| compound | system | method | remark | log10 of the forward rate constant in s⁻¹ (200 °C) | log10 of the forward rate constant in s⁻¹ (300 °C) | log10 of the forward rate constant in s⁻¹ (400 °C) |
|---|---|---|---|---|---|---|
| CH3OH* dissociation to CH3O* + H* on CH2CHCH2/Rh(211) with 2.8 CH2CHCH2 species/nm² | simulation cell of 1.07 nm² in the surface plane | harmonic transition-state theory on RPBE//rev-vdW-DF2 | the reactant is unbound in this method, so this means little | 5.3 | 6.5 | 7.4 |